Simulation summary

Ru2CuAl3 in P4/mmm was studied in HSE, where its calculated energy gap equals 0.00 eV.